DFT results

Q: What does DFT (r2SCAN) give for an O atom (bonded to 1 In, 1 Ga and 2 Zn; 2.97 Å from the defect) at an O vacancy with one H 3.4 Å away (charge -1; as H on metal; the missing O was bonded to 3 In and 1 Ga; the metals nearest to the vacant site are Ga at 1.5 Å, Zn at 1.9 Å, Ga at 2.2 Å, Zn at 3.2 Å and Ga at 3.3 Å) in InGaZnO4 in the amorphous state (remark: not checked against measurements; a learned potential made the glass; metals trap two of the electrons, and in HSE06 such forms are almost never as stable as charge +1; without the cell's charged background, about 0.2 eV higher per unit of positive charge; with the core hole its sign may differ)?
A: The O 1s binding energy shift in the initial-state approximation, relative to the O mean in the pristine film is 0.11 eV and the change in the atom's initial-state O 1s binding energy on introducing the defect is 0.08 eV.

Task: estimate the DFT (r2SCAN) result for an O atom (bonded to 3 Ga; 2.96 Å from the defect) at interstitial H (charge +1; as a hydroxyl; nearest metals Ga at 2.3 Å, In at 2.5 Å, In at 2.5 Å, Ga at 2.6 Å and Ga at 2.8 Å) in amorphous 1:4:1 indium-gallium-zinc oxide (remark: not checked against measurements; a learned potential made the glass; without the cell's charged background, about 0.2 eV higher per unit of positive charge; with the core hole its sign may differ).
Answer: O 1s binding energy shift in the initial-state approximation, relative to the O mean in the pristine film 0.31 eV and change in the atom's initial-state O 1s binding energy on introducing the defect 0.02 eV

Task: estimate the DFT (r2SCAN) result for an O atom (bonded to 2 In and 2 Ga; 2.99 Å from the defect) at interstitial H (charge -1; as H on metal; nearest metals Ga at 1.8 Å, In at 1.9 Å, Ga at 2.5 Å, Ga at 2.9 Å and Ga at 3.1 Å) in a-In-Ga-O (cation ratio In:Ga = 2:1) (remark: not checked against measurements; a learned potential made the glass; usually not the lowest form at this charge; without the cell's charged background, about 0.2 eV higher per unit of positive charge; with the core hole its sign may differ).
Answer: O 1s binding energy shift in the initial-state approximation, relative to the O mean in the pristine film -0.43 eV and change in the atom's initial-state O 1s binding energy on introducing the defect -0.22 eV

Q: What does DFT (r2SCAN) give for an O atom (bonded to 2 Ga and 1 Zn; 2.88 Å from the defect) at an O vacancy holding one H (charge +1; as H on metal; the missing O was bonded to 2 Ga and 1 Zn; nearest metals Ga at 1.5 Å, Ga at 2.1 Å, Zn at 2.3 Å, Ga at 3.3 Å and Ga at 3.4 Å) in a-Ga-Zn-O (cation ratio Ga:Zn = 1:1) (remark: not checked against measurements; a learned potential made the glass; without the cell's charged background, about 0.2 eV higher per unit of positive charge; with the core hole its sign may differ)?
A: The O 1s binding energy shift in the initial-state approximation, relative to the O mean in the pristine film is 0.22 eV and the change in the atom's initial-state O 1s binding energy on introducing the defect is 0.13 eV.

Q: What does DFT (r2SCAN) give for an O atom (bonded to 4 Zn; 3.72 Å from the defect) at interstitial H (charge -1; as a hydroxyl; nearest metals Zn at 2.5 Å, Zn at 2.5 Å, Zn at 2.8 Å, Zn at 2.9 Å and Ga at 3.0 Å) in amorphous Ga-Zn oxide (Ga:Zn = 1:5) (remark: not checked against measurements; a learned potential made the glass; metals trap two of the electrons, and in HSE06 such forms are almost never as stable as charge +1; includes a lasting rearrangement of the glass; without the cell's charged background, about 0.2 eV higher per unit of positive charge; with the core hole its sign may differ)?
A: The O 1s binding energy shift in the initial-state approximation, relative to the O mean in the pristine film is 0.09 eV and the change in the atom's initial-state O 1s binding energy on introducing the defect is 0.11 eV.

Q: What does DFT (r2SCAN) give for an O atom (bonded to 4 In; 3.06 Å from the defect) at an O vacancy holding two H (charge +2; as one H on metal and a hydroxyl; the missing O was bonded to 4 In; nearest metals In at 2.0 Å, In at 2.3 Å, In at 2.4 Å, In at 2.9 Å and In at 4.0 Å) in In2O3 in the amorphous state (remark: not checked against measurements; a learned potential made the glass; without the cell's charged background, about 0.2 eV higher per unit of positive charge; with the core hole its sign may differ)?
A: The O 1s binding energy shift in the initial-state approximation, relative to the O mean in the pristine film is 0.53 eV and the change in the atom's initial-state O 1s binding energy on introducing the defect is 0.17 eV.

Task: estimate the DFT (r2SCAN) result for an O atom (bonded to 1 In and 2 Ga; 2.79 Å from the defect) at an O vacancy holding one H (charge -1; as H on metal; the missing O was bonded to 2 Ga and 2 Zn; nearest metals Ga at 1.8 Å, Zn at 2.2 Å, Ga at 2.4 Å, Zn at 3.3 Å and Ga at 3.6 Å) in amorphous 1:3:2 indium-gallium-zinc oxide (remark: not checked against measurements; a learned potential made the glass; metals trap two of the electrons, and in HSE06 such forms are almost never as stable as charge +1; without the cell's charged background, about 0.2 eV higher per unit of positive charge; with the core hole its sign may differ).
Answer: O 1s binding energy shift in the initial-state approximation, relative to the O mean in the pristine film 0.09 eV and change in the atom's initial-state O 1s binding energy on introducing the defect -0.03 eV

Q: What does DFT (r2SCAN) give for an O atom (bonded to 1 Ga and 3 Zn; 3.83 Å from the defect) at interstitial H (charge +1; as a hydroxyl; nearest metals Zn at 2.3 Å, Zn at 2.4 Å, Zn at 2.5 Å, Ga at 2.8 Å and Zn at 2.8 Å) in amorphous In-Ga-Zn oxide (In:Ga:Zn = 1:3:6) (remark: not checked against measurements; a learned potential made the glass; without the cell's charged background, about 0.2 eV higher per unit of positive charge; with the core hole its sign may differ)?
A: The O 1s binding energy shift in the initial-state approximation, relative to the O mean in the pristine film is 0.69 eV and the change in the atom's initial-state O 1s binding energy on introducing the defect is 0.09 eV.